compound	space group	functional	theoretical band gap Eg [eV]	experiment
Ti3Cr2Si3	P6_3/mcm, #193	r2SCAN	0.00	-
Nb2Mo3O14	Cm	r²SCAN+rVV10	2.15	-
NaCa14Ru(O2)16	Imm2, #44	HSE06	2.71	-
alpha-B2O3	-	GW (G₀W₀@r²SCAN)	10.29	band gap 9.0 eV (α, hexagonal)